Simulation summary

- cubic Cu3La3Sb4 in I-43d: DFT (r2SCAN) largest eigenvalue of κ_lat (r2SCAN, phonon BTE, T = 300 K) 2.65 W/(m K)
- hexagonal MoS2 in P63/mmc: HSE06+D3 calculated VBM–CBM gap 1.30 eV